First-principles data

| Crystal | Case | Functional | Remark | Result |
|---|---|---|---|---|
| amorphous Ga-Zn-O with Ga:Zn = 1:2 | O atom (bonded to 1 Ga and 2 Zn at 1.88 to 1.91 Å), quenched sample no. 5, free of defects | LAK on r²SCAN geometries | such values missed their lab check; a learned potential made the glass | ¹⁷O NMR quadrupolar coupling parameter C_Q 4.67 MHz |
| amorphous In-Ga-O with In:Ga = 2:1 | O atom (bonded to 3 In and 1 Ga; 3.84 Å from the defect) at an O vacancy holding two H (charge +2; as one H on metal and a hydroxyl; the missing O was bonded to 4 In; nearest metals In at 2.1 Å, In at 2.2 Å, In at 2.5 Å, In at 2.6 Å and Ga at 3.6 Å) | r2SCAN | such values missed their lab check; a learned potential made the glass | ¹⁷O NMR quadrupolar coupling parameter C_Q 2.40 MHz; electric field gradient asymmetry parameter 0.50 |
| amorphous In-Ga-O with In:Ga = 1:5 | O atom (bonded to 2 In and 1 Ga; 2.88 Å from the defect) at an O vacancy holding one H (charge -1; as H on metal; the missing O was bonded to 3 Ga; nearest metals Ga at 1.8 Å, Ga at 1.8 Å, Ga at 2.0 Å, Ga at 3.3 Å and Ga at 3.6 Å) | HSE06 on r²SCAN geometries | such values missed their lab check; a learned potential made the glass; metals trap two of the electrons, and in HSE06 such forms are almost never as stable as charge +1 | ¹⁷O NMR quadrupolar coupling parameter C_Q 4.56 MHz |
| low-density amorphous InGaZnO4 (4.75 g/cm³) | O atom (bonded to 1 Ga and 2 Zn; 3.96 Å from the defect) at an O vacancy with one H 4.1 Å away (charge +1; as H on metal; the missing O was bonded to 2 Ga and 1 Zn; the metals nearest to the vacant site are Zn at 2.0 Å, Ga at 2.5 Å, Ga at 3.3 Å, In at 3.6 Å and In at 3.7 Å) | r2SCAN | such values missed their lab check; a learned potential made the glass; includes a lasting rearrangement of the glass | ¹⁷O NMR quadrupolar coupling parameter C_Q 4.92 MHz; electric field gradient asymmetry parameter 0.83 |